Simulation summary

the gas-phase dissociative ionization e⁻ + SiMe2(OSiH3) → SiMe(OSiH3)⁺ + CH3 + 2 e⁻ by PBE0-D3(BJ)//ωB97X-D3(BJ) (remark: not checked against measurements) -> thermochemical threshold energy at 0 K 10.20 eV
gold (Au) [Fm-3m], suspended 0.55 nm diameter [110]-oriented nanowire, 4 atoms per repeat, 300 K, current along the wire by RPBE on rescaled r²SCAN geometries (remark: not checked against measurements) -> ballistic conductance 3.00 G₀, ballistic conductance per cross-sectional area 0.933 ×10¹⁵ S/m², ratio to the bulk's ballistic conductance per area 1.07, ratio to the bulk's conductivity (at the same constant relaxation time) 1.02